Calculated properties

We ran B3LYP-D4/C-PCM on the intermediate in the aqueous cleavage of the Si-H bond of SiH(GeH3)2-H (a cluster model of SiGe) by HF2⁻ with NH4⁺ (3 further explicit waters, etchant at 1 mol/L, its parts already together, associative path; at this point: adduct) and found that its Si–H distance to the leaving group is 1.486 Å, its interatomic distance between Si and F in the new bond is 1.857 Å and its new bond–leaving group bond angle is 88 degrees.
When a scandium dopant on an aluminum site (Sc_Al) in cubic ordered In0.25Al0.75P (space group P-43m) (atomically ordered alloy, each species in equilibrium with its pure elemental phase) is calculated with HSE06 (remark: a hybrid suits this metal reservoir poorly; not checked against measurements), the defect formation energy at mid-gap is -0.51 eV, the thermodynamically stable charge state at E_F = E_VBM + E_g/2 is 0.00 e and the defect formation energy of the 0 charge state for E_F at the valence band edge is -0.51 eV.
When zinc blende GaN with Zn on 37.5% of the cation sites and Mo on 12.5% of the cation sites (stress-free, one quasi-random Ga24Zn18Mo6N48 cell) is calculated with HSE06 on r2SCAN+rVV10 geometries (remark: this method missed its lab check), the calculated E_gap (counting any defect levels) is 1.04 eV.
We ran RPBE on r2SCAN+rVV10 geometries on a shorted capacitor of polar (Pca21) Hf0.5Zr0.5O2 (111) between Rh(111) electrodes (6 cation planes thick, ordered alloy, fcc Rh strained to fit the film, abrupt single-domain model, polarization counted from cubic fluorite, with 1/2 H added for each outermost cation at its top interface, polarized away from the top interface) (remark: the same calculation in HSE06 missed its lab check) and found that its electron barrier height for polarization directed away from the interface is 1.95 eV, its electron Schottky barrier height with polarization pointing toward the interface is 1.97 eV, its hole Schottky barrier height with polarization pointing away from the interface is 2.18 eV and its hole Schottky barrier height with polarization pointing toward the interface is 2.15 eV.
We ran transition-state theory on r2SCAN+rVV10 on a single Mo adatom on Al(111) with Si in a quarter of its top layer (remark: not checked against measurements; the adatom is metastable, as it's lower once it enters or rearranges the surface; the added element's arrangement is assumed; the prefactor is assumed, and may be tenfold off) and found that its adatom-surface atom exchange rate per path at 25 °C is 1.4e+10 s⁻¹, its adatom-surface atom exchange rate per path at 100 °C is 5.3e+10 s⁻¹ and its adatom-surface atom exchange rate per path at 250 °C is 2.4e+11 s⁻¹.
We ran PBEsol on rescaled r2SCAN geometries on an excess oxygen atom in a-W50Si20N30 (1 cell, minimum-energy site, neighbor distances d(W) = 1.94, 1.96, 2.01 Å, excl. ZPE) (remark: not checked against measurements; a learned potential made the glass) and found that its lowest site solution energy per atom referenced to gaseous O2 in its triplet state is -3.01 eV.
When a vacancy on Se's site in zinc-blende ZnSe (space group F-43m) (charge +2) is calculated with HSE06 (remark: a lower structure may have been missed; this charge state may not be the stable one), the radial distance r from the vacancy site to each of the 4 nearest Zn atoms is 3.07 Å.
We ran r2SCAN+rVV10 on a supported Ru_3 cluster on surface-fluorinated α-Al2O3(0001) carrying 15.3 bridge-bonded F atoms/nm² (most favorable adsorption geometry found, cluster unreacted with the surface) (remark: this method missed its lab check; a lower structure may have been missed) and found that its energy gain per atom on clustering of isolated adatoms (positive if clustering is favourable) is 2.18 eV, its single-atom removal energy, referenced to an isolated adatom on the surface is 3.74 eV, its energy per atom relative to the bulk metal is 4.32 eV and its E_b = (E_slab + n E_atom − E_cluster/slab)/n is 2.35 eV.
When an N atom (bonded to 2 C and Zr; one of 2 alike) of intact adsorbed Zr(NMe2)4 on bare, unpassivated (-111) surface of the monoclinic polymorph of ZrO2 (0.75 nm⁻² coverage) is calculated with r2SCAN+rVV10 (remark: at best metastable, as a reacted form is lower), the smallest bond length d(N–C) is 1.44 Å, the distance from N to its farthest bonded C neighbor is 1.45 Å, the bond length d(N-Zr) is 2.09 Å and the height along the surface normal, measured from the adsorbate-free slab's topmost heavy atom is 2.7 Å.
When HCOOH(ad) → HCOO(ad) + H(ad) on EtCp/Ir(211) (EtCp precoverage 1.6 × 10¹⁴ cm⁻²) (A = 1.82 nm²) is calculated with harmonic transition-state theory on rev-vdW-DF2 (remark: this method missed its lab check on clean surfaces' barriers; any barrier to entering the layer is left out), the log10 of the reactive sticking coefficient at 300 °C, neglecting site blocking by the layer is 0.0.
When an O atom (in ClMoO2; bonded to Mo, and to Ni of the surface) of reacted MoO2Cl2 (split into ClMoO2 (on Ni) and Cl (on Ni)) on bare Ni(111) (coverage 1.20 per nm²) is calculated with r2SCAN ΔSCF on r2SCAN+rVV10 geometries (remark: its lab check passed, but had no case like this; other products may be lower), the O 1s core-level binding energy relative to E_F (calibrated against one experimental peak) is 530.06 eV.
When substitutional Rh on one Si site 2.7 Å below the Si-terminated IrSi(011) surface (lattice constants ordered b < a < c) is calculated with BEEF-vdW on rescaled rev-vdW-DF2 geometries (remark: the same calculation in rev-vdW-DF2 missed its lab check on pure metals; a whole plane shifted sideways, so it may depend on the slab's size), the substitution energy of Rh for Si relative to bulk Rh and bulk Si is 3.24 eV.
When thermal ALD of molybdenum films on Mo(111) from MoCl4, with Si2H6 as the second reactant (doses: 10 Pa for 2 s then 100 Pa for 10 s, with 5 s purges) is calculated with a mean-field microkinetic model on optB88-vdW//rev-vdW-DF2 (worse than guessing on published processes) (remark: this model missed its lab check; some by-products' volatility is assumed; self-limited growth, with solid MoSi2 favoured), the net growth per cycle (GPC) of Mo at 300 °C is 3.8 atoms/nm².
We ran ωB97M-V/C-PCM//B3LYP-D4 on Ga–N bond cleavage in Ga(OH)F(H2O)-NHGa(OH)2(H2O) (a cluster model of GaN) by OH⁻ in aqueous solution (hydrolysis in 1 M etchant with 3 extra explicit solvent waters) (remark: this method missed its lab check; the metal has fewer neighbors than in many solids, so may react far more easily than its film; the metal may hold too few waters; ωB97M-V's barriers on metals are below measured ones; forms with a further bridge, which can be much lower, were left out) and found that its Gibbs energy of activation at 25 °C taken as the largest increase from the reactants or any preceding minimum is 43.3 kJ mol⁻¹ and its common logarithm of the transition-state theory (TST) rate per bond per second in 1 molar etchant at 25 °C is 5.2.
When an I atom (bonded to Hf) of intact adsorbed HfI4 on surface-hydroxylated anatase TiO2(001) (4.7 OH_t/nm²) (0.78 nm⁻² coverage) is calculated with PBEsol ΔSCF on r2SCAN+rVV10 geometries (remark: not checked against measurements; the real surface's full reconstruction is left out), the I 3d5/2 core-level shift (CLS) from the line of I bound to Hf in gas-phase HfI4 is -1.80 eV.
When an O atom (of a hydroxyl; neighbours Ga at 1.83 Å (which has 4 O), In at 2.15 Å (6 O); H at 1.043 Å; 1.04 Å from the defect) at interstitial H (charge -1; as a hydroxyl; nearest metals Ga at 2.4 Å, Ga at 2.5 Å, In at 2.6 Å, Ga at 2.8 Å and In at 3.2 Å) in amorphous In-Ga-Zn oxide (In:Ga:Zn = 2:3:1) is calculated with HSE06 ΔSCF on r2SCAN geometries (remark: a learned potential made the glass; the structure isn't a minimum in HSE06; metals trap two of the electrons, and in HSE06 such forms are almost never as stable as charge +1; without the cell's charged background, about 0.2 eV higher per unit of positive charge), the O 1s core-level shift (CLS) from the mean O binding energy in the pristine film is 0.71 eV.